We ran r2SCAN shifted to the HSE06 gap on KNa2P3O6N3H3·2H2O (P-1) and found that its onset of direct absorption at 1 per μm is 7.80 eV, its calculated onset above band gap is 1.13 eV, its onset of direct absorption at 10 per μm is 8.43 eV, its direct absorption at 589 nm is 0.00 per μm and its efficiency of an ideal solar cell 0.5 μm thick by direct absorption is 0.0 %. We ran r2SCAN+U on Ni5Sb(PO4)6 (R3) and found that its bulk modulus is 104 GPa. When Y2Bi2O7 (Cm) is calculated with r2SCAN, the electrons per atom (filled shells, Y 4d) is 1.1, the band centre from the valence band top (filled shells, Y 4d) is -2.49 eV, the electrons per atom (filled shells, Bi 6s) is 1.3, the band centre from the valence band top (filled shells, Bi 6s) is -8.45 eV, the electrons per atom (filled shells, Bi 6p) is 1.3 and the band centre from the valence band top (filled shells, Bi 6p) is -3.48 eV. We ran r2SCAN on MoRuB (Pnma) and found that its reflectance (450 nm) is 58 %, its reflectance (550 nm) is 59 %, its reflectance (633 nm) is 58 % and its reflectance (650 nm) is 59 %.